First-principles data

Calculations on the gas-phase dissociative electron attachment e⁻ + InCl2(OMe) → InCl2⁻ + OCH3 with PBE0-D3(BJ)//ωB97X-D3(BJ) (remark: not checked against measurements) yield a thermochemical onset at 0 K of -0.57 eV. Calculations on the gas-phase dissociative ionization e⁻ + GeMe3(CH2Ph) → GeMe3⁺ + CH2Ph + 2 e⁻ with ωB97M-V//ωB97X-D3(BJ) (remark: not checked against measurements) yield a thermochemical onset at 0 K of 9.22 eV. Calculations on the AsH + I⁻ channel of DEA to gaseous AsHI with PBE0-D3(BJ)//ωB97X-D3(BJ) (remark: not checked against measurements) yield a thermochemical onset at 0 K of -0.81 eV. Calculations on the gas-phase dissociative ionization e⁻ + Ta(NtBu)(NEtMe)2 → Ta(NtBu)(NEtMe) + NEtMe⁺ (rearranged) + 2 e⁻ with B2GP-PLYP-D3(BJ)//ωB97X-D3(BJ) (remark: not checked against measurements) yield a thermochemical onset at 0 K of 9.12 eV. With r2SCAN-D4//ωB97X-D3(BJ), we obtain for the gas-phase ion-pair formation e⁻ + HfCpCl2 → HfCl2⁺ + Cp⁻ + e⁻ (remark: not checked against measurements) a thermochemical onset at 0 K of 10.35 eV. Calculations on the H-loss channel forming SbH(SiH₃)⁻ in DEA to gaseous SbH₂(SiH₃) with r2SCAN-D4//ωB97X-D3(BJ) (remark: not checked against measurements) yield a thermochemical onset at 0 K of 1.01 eV. Calculations on the gas-phase dissociative ionization e⁻ + LaEtCl2 → LaEtCl + Cl⁺ + 2 e⁻ with PBE0-D3(BJ)//ωB97X-D3(BJ) (remark: not checked against measurements) yield a thermochemical onset at 0 K of 18.29 eV. With B2GP-PLYP-D3(BJ)//ωB97X-D3(BJ), we obtain for the gas-phase dissociative electron attachment e⁻ + HtBu-amd → tBu-amd + H⁻ (parent molecule: N,N'-di-tert-butylacetamidine) (remark: not checked against measurements) a thermochemical onset at 0 K of 3.71 eV. With r2SCAN-D4//ωB97X-D3(BJ), we obtain for the process WF₅(SH)(g) + e⁻ → WF₄(SH)(g) + F⁺(g) + 2e⁻ (remark: not checked against measurements) a thermochemical onset at 0 K of 22.04 eV. Calculations on the electron-attachment-induced dissociation of CF₂BrCF₂Br gas into the CF₂Br⁻ anion and neutral CF₂Br (parent molecule: 1,2-dibromotetrafluoroethane) with B2GP-PLYP-D3(BJ)//ωB97X-D3(BJ) (remark: not checked against measurements) yield a thermochemical onset at 0 K of 1.44 eV. Calculations on the gas-phase dissociative electron attachment e⁻ + SiMe3(StBu) → SiMe2(StBu) + CH3⁻ with ωB97M-V//ωB97X-D3(BJ) (remark: not checked against measurements) yield a thermochemical onset at 0 K of 3.85 eV. Calculations on the gas-phase electron-impact dissociative ionization e + RhO(OH) → Rh(OH)⁺ + O + 2e with CCSD(T)//ωB97X-D3(BJ) (remark: not checked against measurements; a large triples correction; a ground state's spin is unsure) yield a thermochemical onset at 0 K of 12.71 eV. With ωB97M-V//ωB97X-D3(BJ), we obtain for ion-pair production in the gas phase (e + NiHF → NiH⁺ + F⁻ + e) (remark: not checked against measurements) a thermochemical onset at 0 K of 9.53 eV. Calculations on the gas-phase ion-pair formation e⁻ + Rh(NH2)(OAc)2 → Rh(OAc)2⁺ + NH2⁻ + e⁻ with r2SCAN-D4//ωB97X-D3(BJ) (remark: not checked against measurements; a ground state's spin is unsure) yield a thermochemical onset at 0 K of 9.83 eV. With PBE0-D3(BJ)//ωB97X-D3(BJ), we obtain for the gas-phase dissociative ionization e⁻ + NiCl2(OMe2) → NiCl2⁺ + Me2O + 2 e⁻ (remark: not checked against measurements; a ground state's spin is unsure) a thermochemical onset at 0 K of 12.11 eV. Calculations on the gas-phase dissociative ionization e⁻ + ScCl2(OMe) → ScCl2 + OCH3⁺ (rearranged) + 2 e⁻ with B2GP-PLYP-D3(BJ)//ωB97X-D3(BJ) (remark: not checked against measurements) yield a thermochemical onset at 0 K of 12.47 eV.